Simulation summary

Calculations on the P_{Te} defect in a sheet of MoSeTe (site fraction 1/12) with r2SCAN+D3(BJ) yield a net magnetic moment of the simulation cell (spin only) of 1 μ_B and a largest atomic spin magnetic moment of 0.244 μ_B.
Calculations on a (11-20) slab of hexagonal BaAgSi (P6_3/mmc) (t_film = 4.4 Å) with r2SCAN yield a near-Fermi-level density of states (DOS, window half-width ≈ 0.2 eV) of 1.020 states/eV per atom.
Calculations on the neutral V_{Ba} defect in langasite Ba3Fe3Si2TaO14 (cell size N_atoms = 46) with PBEsol (remark: not the ground state; doubtful: the cell isn't fully relaxed) yield a net magnetic moment of the simulation cell (spin only) of 28 μ_B and a largest atomic spin magnetic moment of 3.665 μ_B.
With r2SCAN+SOC, we obtain for the neutral V_{Ti} defect (site 1 of 2) in rhombohedral Ti6NbMoC4 (R3m) (24-atom supercell, referenced to the pure elements) (remark: doubtful: it includes the strain energy of another functional's geometry) an E_form of 4.17 eV.
Calculations on the (001) surface of FePSe (P21/c) (7.9 Å film) with r2SCAN yield a surface energy of 0.68 J/m².
Calculations on the (010) surface of ScZrGe4 (Amm2) (3.8 Å film) with PBEsol yield a surface energy of 1.62 J/m².
With PBEsol, we obtain for tetragonal BeCd2SeTe2 (I-4m2) a bulk modulus K of 50 GPa.
Calculations on a (1 1 0) slab of tetragonal Mg4Au3Ga (P4/mmm) (t_film = 9.3 Å) with PBEsol (remark: doubtful) yield a near-Fermi-level density of states (DOS, window half-width ≈ 0.2 eV) of 0.301 states/eV per atom.
Calculations on the Mn_{Pt} defect in tetragonal diplatinum silicide (site fraction 1/16) with PET-OMat-S (machine-learned potential) yield an energy of substitution of 0.76 eV.
With HISS, we obtain for the neutral O_{i} defect in trigonal In6NP5 (P3m1) (cell size N_atoms = 36) a calculated E_gap (HOMO-LUMO) of 0.160 eV.
Calculations on Ni substituting for Pt (site 1 of 3) in Pt3Si (C2/m) (1 in 24) with r2SCAN yield an energy of substitution of 0.25 eV.
With r2SCAN, we obtain for a (0 0 1) slab of orthorhombic Sc2InN (Cmcm) (t_film = 11.2 Å) a work function of 3.33 eV.
With r2SCAN, we obtain for CdGa4Bi4S (R3m) a volume of 30.8 A^3/atom.
With PBEsol+DMFT, we obtain for the Ti_{Zr} defect (11-fold site) in hexagonal Hf2Zr7 (P-62m) (site fraction 1/21) a maximum dynamically screened moment of a d shell in the paramagnetic state of 0.188 μ_B and an instantaneous d-shell moment (maximum over sites) of 1.657 μ_B.
Calculations on cubic Pd3CuO (Pm-3m) with PBEsol yield a calculated band gap of 0.00 eV.
Calculations on Ca2Mg5Y (I4/mmm) with MGGAC yield a calculated band gap of 0.00 eV.